Simulation summary

| Compound | System | Method | Remark | Outward kinetic energy of the emitted molybdenum atom far from the surface, estimated for a recoil of 10.77 eV [eV] | Outward kinetic energy of the emitted molybdenum atom far from the surface, estimated for a recoil of 11.14 eV [eV] | Outward kinetic energy of the emitted molybdenum atom far from the surface, estimated for a recoil of 11.91 eV [eV] | Outward kinetic energy of the emitted molybdenum atom far from the surface, estimated for a recoil of 12.56 eV [eV] | est. post-escape outward K.E. of MoS (recoil energy 16.18 eV) [eV] |
|---|---|---|---|---|---|---|---|---|
| molybdenum (110) (clean starting surface, added sulfur coverage 1.2 nm⁻²) | recoil ejection of MoS from the surface, kick along the outward normal to the group MoS as a whole with ligands that it shared with its neighbours, which has 10 Mo-Mo and 3 S-Mo bonds to the surface and whose Mo lies 1.66 Å below the highest atom, 0.84 nm² cell at 0 K | r²SCAN molecular dynamics | not checked against measurements | 0.15 | 0.37 | 0.52 | 0.63 | 4.28 |